First-principles data

We ran rev-vdW-DF2//r2SCAN+rVV10 on the reaction [C7H5O2]* + HfCl4 → Cl* + [C7H5O2]HfCl3 at a full inhibitor layer of benzoic acid (bound by PhCOOH + OH* → C7H5O2* + H2O; 3.4 per nm²), less one molecule per cell, on amorphous SiO2 with 4.1 OH/nm² (in-plane cell area 1.45 nm²) (remark: not checked against measurements; one patch of a glass that a learned potential made; the slab has a lower form) and found that its reaction energy including product desorption, relative to the separated reactants is 0.41 eV.
We ran transition-state theory on rev-vdW-DF2//r2SCAN+rVV10 on the reaction O-H* + MoF6 → O-MoF5* + HF (with that O pulled off the surface) on hydroxylated (-111) surface of monoclinic HfO2 with terminal and bridging OH coverages of 2.3 and 2.3 nm⁻², respectively (10 Pa gas pressure, 1.31 nm² cell) (remark: this method missed its lab check on sticking probabilities; a lower path may exist; with estimated vibrations) and found that its log10 of the back-reaction rate constant in s⁻¹ at 250 °C is 9.8 and its base-10 logarithm of the reactive sticking coefficient, 250 °C is 0.0.
When the reaction MoO2Br2 → MoO2Br* + Br* on disordered RuO2/Ru(0001) with 3.8 OH nm⁻², a stand-in for ruthenium's native oxide (in-plane cell area 1.57 nm²) is calculated with rev-vdW-DF2//r2SCAN+rVV10 (remark: not checked against measurements; its electronic state is in doubt; one patch of a glass that a learned potential made), the ΔE_rxn (separated reactants → adsorbed products) is -0.88 eV.
We ran transition-state theory on optB88-vdW//r2SCAN+rVV10 on the reaction TiI4 → TiI3* + I* at a full inhibitor layer of aniline (bound by aniline → C6H6N* + ½ H2; 4.5 per nm²), less one molecule per cell, on bare TiN(100) slab (10 Pa gas pressure, 1.78 nm² cell) (remark: not checked against measurements; from a constrained structure, not a true saddle; the product can fall back, so it assumes a further step that takes 1 s; the top may be a constrained point on the way into the layer; with estimated vibrations) and found that its log10 of the net turnover frequency in s⁻¹ at 250 °C, neglecting competing reactions is -4.4, its log10 of the net turnover frequency in s⁻¹ at 400 °C, neglecting competing reactions is -6.4 and its log10 of the net turnover frequency in s⁻¹ at 550 °C, neglecting competing reactions is -7.7.
We ran transition-state theory on optB88-vdW//r2SCAN+rVV10 on the reaction SiH3(NiPr2) → SiH2(NiPr2)* + H* (SiH3(NiPr2) = (diisopropylamino)silane) at a full inhibitor layer of butanethiol (bound by BuSH → C4H9S* + ½ H2; 6.1 per nm²), less one molecule per cell, on clean W(110) surface (10 Pa gas pressure, 1.48 nm² cell) (remark: not checked against measurements; from a constrained structure, not a true saddle; the reference layer relaxed to a lower form; the top may be a constrained point on the way into the layer; with estimated vibrations) and found that its Arrhenius activation energy at 250 °C, relative to the adsorbed state is 1.17 eV, its common logarithm of the forward reaction rate coefficient (per second, from the adsorbed state) at 250 °C is 0.8, its log10 of the back-reaction rate constant in s⁻¹ at 250 °C is 8.9 and its base-10 logarithm of the reactive sticking coefficient, 250 °C is -11.3.
We ran r2SCAN+rVV10 on H2 adsorbed on amorphous Si3N4 with 4.3 NH2 and 4.3 NH per nm², carrying the product of N-H* + MoCp2H2 → N-MoH2(C5H5)* + CpH (1.16 nm² cell) (remark: includes a rearrangement of the surface; one patch of a glass that a learned potential made; the slab has a lower form) and found that its shortest H–Mo distance between the molecule and the surface (H in the molecule, Mo in the surface) is 1.82 Å, its maximum H–H bond elongation in the adsorbed molecule relative to the free molecule is 19 % and its total Bader charge of the adsorbed molecule is -0.14 e.
When the reaction RuCpEt(CO)2 → Ru(C5H5)Et(CO)* + CO* (RuCpEt(CO)2 = dicarbonyl(cyclopentadienyl)(ethyl)ruthenium) at a full inhibitor layer of acetylacetone (enol) (bound by Hacac → C5H7O2* + ½ H2; 2.5 per nm²), less one molecule per cell, on clean Ru(0001) surface (10 Pa gas pressure, 1.57 nm² cell) is calculated with transition-state theory on rev-vdW-DF2//r2SCAN+rVV10 (remark: not checked against measurements; from a constrained structure, not a true saddle; the product can fall back, so it assumes a further step that takes 1 s; the top may be a constrained point on the way into the layer; with estimated vibrations), the log10 of the net turnover frequency in s⁻¹ at 150 °C, neglecting competing reactions is -3.1.
When the reaction Ru(tmm)(CO)3 → Ru(CO)3* + tmm* (Ru(tmm)(CO)3 = tricarbonyl(trimethylenemethane)ruthenium) at a full inhibitor layer of p-toluidine (bound by toluidine → C7H8N* + ½ H2; 4.0 per nm²), less one molecule per cell, on bare Cu(111) (1.48 nm² cell, gas at 10 Pa) is calculated with transition-state theory on r2SCAN+rVV10 (remark: not checked against measurements; from a constrained structure, not a true saddle; the inhibitors move aside, over an unknown barrier; the top may be a constrained point on the way into the layer; with estimated vibrations), the log10 of the forward prefactor in s⁻¹ at 250 °C, with the adsorbed state as the initial state is 13.3 and the common logarithm of the forward reaction rate coefficient (per second, from the adsorbed state) at 250 °C is 7.3.
We ran transition-state theory on rev-vdW-DF2//r2SCAN+rVV10 on the reaction Ru(CO)3(tmm·H)* + H2 → RuH(CO)3* + tmm·H2 on amorphous MoO3 with 4.1 OH per nm² (a model of molybdenum's native oxide), carrying the product of O-H* + Ru(tmm)(CO)3 → O-Ru(CO)3(tmm·H)* (1.46 nm² cell, gas at 10 Pa) (remark: not checked against measurements; one patch of a glass that a learned potential made) and found that its log10 of the net turnover frequency in s⁻¹ at 150 °C, neglecting competing reactions is -11.6, its log10 of the net turnover frequency in s⁻¹ at 250 °C, neglecting competing reactions is -8.9, its log10 of the net turnover frequency in s⁻¹ at 350 °C, neglecting competing reactions is -7.0 and its log10 of the net turnover frequency in s⁻¹ at 450 °C, neglecting competing reactions is -5.6.